Calculated properties

With PBE0-D3(BJ)/SMD//B3LYP-D4, we obtain for Si nitride Si-N scission by HF (SiF3-NHSiH3 cluster, aqueous phase) (4 further explicit waters, etchant at 1 mol/L, associative path) (remark: this method missed its lab check; ωB97M-V's Si-N barriers are far below those from measured etch rates) a Gibbs energy barrier at 25 °C (largest rise from the reactants or any minimum reached first) of 40.8 kJ/mol and a log10 of the Eyring rate per bond in s⁻¹ (25 °C, 1 mol/L of etchant) of 5.6.
Calculations on Mo dissolved in TiSi (titanium monosilicide) in Pnma, No. 62 (rich limits set by the pure elements or spontaneous vacancies, ignoring other compounds) with RPBE on r2SCAN geometries (remark: not checked against measurements) yield an equilibrium activation energy of diffusion as an interstitial, from its most stable site (Ti-rich) of 4.83 eV and an equilibrium activation energy of diffusion as an interstitial, from its most stable site (Si-rich) of 6.31 eV.
With RPBE//rev-vdW-DF2, we obtain for SiH3N(CH3)2 on Si-terminated tetragonal WSi2(112) with 8.0 preadsorbed Cl atoms per nm² (1.24 nm² cell) (remark: the same calculation in rev-vdW-DF2 missed its lab check on clean surfaces; the surface itself rearranges; the layer has a lower arrangement that the search missed; may include a further rebuilding of the surface) an adsorption energy (negative if bound) of 0.27 eV.
With r²SCAN, we obtain for an O atom (bonded to 3 In; 2.86 Å from the defect) at an O vacancy holding one H (charge -1; as H on metal; the missing O was bonded to 3 In; nearest metals In at 1.7 Å, In at 1.9 Å, In at 2.2 Å, In at 3.3 Å and In at 3.7 Å) in amorphous In2O3 (remark: not checked against measurements; a learned potential made the glass; the structure isn't a minimum in HSE06; it may ionize in a larger cell; metals trap two of the electrons, and in HSE06 such forms are almost never as stable as charge +1; without the cell's charged background, about 0.2 eV higher per unit of positive charge; with the core hole its sign may differ) an initial-state O 1s binding-energy shift (relative to its element's mean in the defect-free film) of 0.10 eV and an initial-state O 1s binding-energy shift (relative to the same atom without the defect) of 0.15 eV.